Calculated properties

Formula & System & Theory & Remark & Result \\
\hline
non-crystalline Al$_2$O$_3$ with 7.2 surface OH groups per square nanometer & reaction O-H* + GaMe3 → O-GaMe2* + CH4 (GaMe3 = trimethylgallium), cell footprint 1.11 nm², gas pressure set to 10 Pa & transition-state theory on rev-vdW-DF2//r2SCAN+rVV10 & this method missed its lab check on sticking probabilities; includes a surface proton's move; one patch of a glass that a learned potential made; the slab has a lower form & log10 of the net rate per site in s⁻¹ at 150 °C, ignoring competing reactions 4.4; log10 of the net rate per site in s⁻¹ at 250 °C, ignoring competing reactions 4.3; log10 of the net rate per site in s⁻¹ at 350 °C, ignoring competing reactions 3.9; log10 of the net rate per site in s⁻¹ at 450 °C, ignoring competing reactions 3.4 \\
non-crystalline HfO$_2$ with 6.7 surface OH groups per square nanometer & reaction Hf(NEtMe)4 → HfC12H32N4(H)* (in which the surface's O-H bond parts, with what it took from the surface in brackets; Hf(NEtMe)4 = tetrakis(ethylmethylamido)hafnium) at a full inhibitor layer of acetylacetone (enol) (bound by Hacac + OH* → C5H7O2* + H2O; 3.3 per nm²), cell footprint 1.19 nm², gas pressure set to 10 Pa & transition-state theory on r2SCAN+rVV10 & not checked against measurements; a product has no bond to the surface, and might desorb; crowded by its periodic images; one patch of a glass that a learned potential made; the product can fall back, so it assumes a further step that takes 1 s; with estimated vibrations & log10 of the net rate per site in s⁻¹ at 150 °C, ignoring competing reactions -26.3; log10 of the net rate per site in s⁻¹ at 250 °C, ignoring competing reactions -25.2; log10 of the net rate per site in s⁻¹ at 350 °C, ignoring competing reactions -24.4 \\
clean Mo(110) & reaction EtSH → C2H5S* + H* (EtSH = ethanethiol), cell footprint 1.12 nm², gas pressure set to 10 Pa & transition-state theory on optB88-vdW//r2SCAN+rVV10 & r2SCAN+rVV10 missed its lab check on sticking probabilities; an upper limit; no saddle was found & log10 of the net rate per site in s⁻¹ at 150 °C, ignoring competing reactions 4.5; log10 of the net rate per site in s⁻¹ at 250 °C, ignoring competing reactions 4.5; log10 of the net rate per site in s⁻¹ at 350 °C, ignoring competing reactions 4.4; log10 of the net rate per site in s⁻¹ at 450 °C, ignoring competing reactions 4.4 \\
clean Ru(0001) & reaction HfCl4 → HfCl3* + Cl* at a full inhibitor layer of butanoic acid (bound by nPrCOOH → C4H7O2* + ½ H2; 6.3 per nm²), cell footprint 1.57 nm², gas pressure set to 10 Pa & transition-state theory on r2SCAN+rVV10 & not checked against measurements; from a constrained structure, not a true saddle; the final products' energy is unknown; the inhibitors move aside, over an unknown barrier; with estimated vibrations & log10 of the net rate per site in s⁻¹ at 150 °C, ignoring competing reactions -32.2; log10 of the net rate per site in s⁻¹ at 250 °C, ignoring competing reactions -26.2; log10 of the net rate per site in s⁻¹ at 350 °C, ignoring competing reactions -22.1 \\
clean Cu(111) & reaction HfCp(NMe2)3 → C11H22HfN3* + H* (by C-H scission; HfCp(NMe2)3 = (cyclopentadienyl)tris(dimethylamido)hafnium) at a full inhibitor layer of hexanethiol (bound by HexSH → C6H13S* + ½ H2; 6.1 per nm²), cell footprint 1.48 nm², gas pressure set to 10 Pa & transition-state theory on r2SCAN+rVV10 & not checked against measurements; a surface atom is drawn up, over an unknown barrier; from a constrained structure, not a true saddle; its electronic state is in doubt; the final products' energy is unknown; with estimated vibrations & log10 of the net rate per site in s⁻¹ at 150 °C, ignoring competing reactions -56.9; log10 of the net rate per site in s⁻¹ at 250 °C, ignoring competing reactions -46.5; log10 of the net rate per site in s⁻¹ at 350 °C, ignoring competing reactions -39.4 \\
bare TiN(100) & reaction MoCl5 → MoCl4* + Cl* at a full inhibitor layer of pyrrole (bound by pyrrole → C4H4N* + ½ H2; 3.9 per nm²), less one molecule per cell,, 1.78 nm² cell, gas at 10 Pa & transition-state theory on rev-vdW-DF2//r2SCAN+rVV10 & not checked against measurements; from a constrained structure, not a true saddle; the inhibitors move aside, over an unknown barrier; the product can fall back, so it assumes a further step that takes 1 s; with estimated vibrations & log10 of the net rate per site in s⁻¹ at 250 °C, ignoring competing reactions 4.1; log10 of the net rate per site in s⁻¹ at 400 °C, ignoring competing reactions 3.9; log10 of the net rate per site in s⁻¹ at 550 °C, ignoring competing reactions 1.1 \\
Si(100)-(2×1):H with one H per dimer atom & reaction Si-H* + MoO2Br2 → Si-(MoO2Br2·H)*, cell footprint 1.18 nm², gas pressure set to 10 Pa & transition-state theory on HSE06-D3(BJ)//r2SCAN+rVV10 & r2SCAN+rVV10 missed its lab check on sticking probabilities; the product can fall back, so it assumes a further step that takes 1 s; with estimated vibrations & log10 of the net rate per site in s⁻¹ at 150 °C, ignoring competing reactions -3.8; log10 of the net rate per site in s⁻¹ at 250 °C, ignoring competing reactions -5.6; log10 of the net rate per site in s⁻¹ at 350 °C, ignoring competing reactions -6.9; log10 of the net rate per site in s⁻¹ at 450 °C, ignoring competing reactions -7.8 \\
clean (110)-oriented NiAl surface & reaction Hf(NMe2)4 → Hf(NMe2)3* + NMe2* (Hf(NMe2)4 = tetrakis(dimethylamido)hafnium) at a full inhibitor layer of aniline (bound by aniline → C6H6N* + ½ H2; 4.3 per nm²), cell footprint 0.92 nm², gas pressure set to 10 Pa & transition-state theory on rev-vdW-DF2//r2SCAN+rVV10 & not checked against measurements; from a constrained structure, not a true saddle; its electronic state is in doubt; the final products' energy is unknown; the inhibitors move aside, over an unknown barrier; with estimated vibrations & log10 of the net rate per site in s⁻¹ at 150 °C, ignoring competing reactions -58.6; log10 of the net rate per site in s⁻¹ at 250 °C, ignoring competing reactions -48.7; log10 of the net rate per site in s⁻¹ at 350 °C, ignoring competing reactions -42.0 \\
non-crystalline SiO$_2$ with 4.1 surface OH groups per square nanometer & reaction O-H* + Hf(MeCp)2Me(OMe) → O-Hf(MeCp)2Me* + MeOH (Hf(MeCp)2Me(OMe) = methoxo(methyl)bis(methylcyclopentadienyl)hafnium), cell footprint 1.45 nm², gas pressure set to 10 Pa & transition-state theory on r2SCAN+rVV10 & this method missed its lab check on sticking probabilities; one patch of a glass that a learned potential made; the reference surface relaxed to a lower form; the slab has a lower form & log10 of the net rate per site in s⁻¹ at 150 °C, ignoring competing reactions 1.9; log10 of the net rate per site in s⁻¹ at 250 °C, ignoring competing reactions 1.8; log10 of the net rate per site in s⁻¹ at 350 °C, ignoring competing reactions 0.8; log10 of the net rate per site in s⁻¹ at 450 °C, ignoring competing reactions 0.0 \\
bare W(110) & reaction [C5H14NSi]* + Hf(MeCp)2Me(OMe) → Me* + [C5H14NSi]Hf(MeCp)2(OMe)* (Hf(MeCp)2Me(OMe) = methoxo(methyl)bis(methylcyclopentadienyl)hafnium) at a full inhibitor layer of (dimethylamino)trimethylsilane (bound by SiMe3(NMe2) → SiC5H14N* + ½ H2; 2.0 per nm²), 1.48 nm² cell, gas at 10 Pa & transition-state theory on rev-vdW-DF2//r2SCAN+rVV10 & not checked against measurements; from a constrained structure, not a true saddle; other bonds change too; with estimated vibrations & log10 of the net rate per site in s⁻¹ at 150 °C, ignoring competing reactions -24.0; log10 of the net rate per site in s⁻¹ at 250 °C, ignoring competing reactions -20.4; log10 of the net rate per site in s⁻¹ at 350 °C, ignoring competing reactions -18.0 \\
hydroxylated monoclinic ZrO$_2$($\bar{1}$11) with 4.5 bridging OH nm⁻² & reaction [C6H6N]* + Ru(tmm)(CO)3 → [C6H6N]Ru(tmm)(CO)2* + CO (Ru(tmm)(CO)3 = tricarbonyl(trimethylenemethane)ruthenium) at a full inhibitor layer of aniline (bound by aniline + OH* → C6H6N* + H2O; 2.3 per nm²), less one molecule per cell,, cell footprint 1.33 nm², gas pressure set to 10 Pa & transition-state theory on ωB97M-V//r2SCAN+rVV10 & not checked against measurements; an unconfirmed saddle; the separated products may be too high; with estimated vibrations & log10 of the net rate per site in s⁻¹ at 150 °C, ignoring competing reactions -11.9; log10 of the net rate per site in s⁻¹ at 250 °C, ignoring competing reactions -9.5; log10 of the net rate per site in s⁻¹ at 350 °C, ignoring competing reactions -8.0 \\
amorphous Si$_3$N$_4$ film surface with NH$_2$ and NH site densities of 4.3 and 4.3 nm⁻², respectively & reaction N-H* + ZrCp(NMe2)3 → N-Zr(NMe2)3* + CpH (ZrCp(NMe2)3 = (cyclopentadienyl)tris(dimethylamido)zirconium), cell footprint 1.16 nm², gas pressure set to 10 Pa & transition-state theory on ωB97M-V//r2SCAN+rVV10 & r2SCAN+rVV10 missed its lab check on sticking probabilities; includes a surface proton's move; its edge-sharing tetrahedra may be unusually reactive; one patch of a glass that a learned potential made; the slab has a lower form; with estimated vibrations & log10 of the net rate per site in s⁻¹ at 150 °C, ignoring competing reactions -10.7; log10 of the net rate per site in s⁻¹ at 250 °C, ignoring competing reactions -9.5; log10 of the net rate per site in s⁻¹ at 350 °C, ignoring competing reactions -8.6; log10 of the net rate per site in s⁻¹ at 450 °C, ignoring competing reactions -8.0 \\